Calculated properties

Compound  Symmetry  Case  Method  Remark  Result
NbPt₄Se₈Te₂  #156  +0.8% biaxial strain in the (0001) plane  rMS-RPBEl  -  DOS near EF (about ±0.4 eV) 0.328 states/eV per atom
Cu₄Ag₂PdIn₃Sn₂  #6  +3% uniaxial strain along [001]  HSE12s  -  DOS near EF (about ±0.4 eV) 0.292 states/eV per atom
Fe4MnPdPt4Ni2  P4mm  -  r2SCAN meta-GGA  -  DOS near EF (about ±0.4 eV) 0.679 states/eV per atom; spin polarization near the Fermi level -54.96 %; maximum local spin moment 3.900 μB
HfTiTe4  P2/c  -  HSE06+D3(BJ)  -  DOS near EF (about ±0.4 eV) 0.249 states/eV per atom
Ba₃La₆CoRu₂  #162  -  DFT (PBEsol)  -  DOS near EF (about ±0.4 eV) 0.987 states/eV per atom; G_VRH 10.12 GPa; Hill Young's modulus EH 26.38 GPa; elastic stiffness constant C11 48.97 GPa; elastic stiffness constant C12 16.94 GPa; elastic stiffness constant C13 12.46 GPa
WCr₂PtC  #123  on the lattice of WCr2PtN  r2SCAN meta-GGA  -  DOS near EF (about ±0.4 eV) 0.668 states/eV per atom; G_VRH 145.9 GPa; Hill Young's modulus EH 362.7 GPa; maximum local spin moment 1.848 μB; polycrystalline Poisson's ratio ν (Hill average) 0.243; polycrystalline longitudinal elastic wave velocity vl 5.727 km s⁻¹
ZrNiGe  #62  +3% uniaxial strain along [100], other dimensions held  r2SCAN meta-GGA  -  DOS near EF (about ±0.4 eV) 0.428 states/eV per atom; ΔE vs. the undeformed cell 10.72 meV atom⁻¹; σ (uniaxial, tension positive) 7.308 GPa
Zn₄InPbSi₂As₈  #38  -  GAM  -  DOS near EF (about ±0.4 eV) 0.363 states/eV per atom
Li₂TaO₃  #12  Immm order  SCAN+rVV10  -  DOS near EF (about ±0.4 eV) 0.172 states/eV per atom
Ti₅NbIr₆  #71  -  r2SCAN meta-GGA  -  DOS near EF (about ±0.4 eV) 0.576 states/eV per atom; G_VRH 95.41 GPa; Hill Young's modulus EH 253.9 GPa; polycrystalline Poisson's ratio ν (Hill average) 0.331; polycrystalline longitudinal elastic wave velocity vl 5.245 km s⁻¹; polycrystalline transverse sound velocity 2.637 km s⁻¹
C₁₂H₁₂Br₄CuN₂  #2  -0.8% biaxial strain in the (100) plane  r²SCAN+D3(BJ)  doubtful: a missing or small moment may come from starting with too little spin, or none  DOS near EF (about ±0.4 eV) 0.088 states/eV per atom
Fe4Co6NiPd5  P-1  -  r2SCAN meta-GGA  -  DOS near EF (about ±0.4 eV) 0.867 states/eV per atom; spin polarization near the Fermi level -71.26 %; maximum local spin moment 2.960 μB